Simulation summary

formula & symmetry & method & magnetization M [μB per atom] \\
\hline
Ag₁₆Se₃₂Si₇TiZn₈ & I4̄, #82 & HSE06 hybrid DFT & 0.00 \\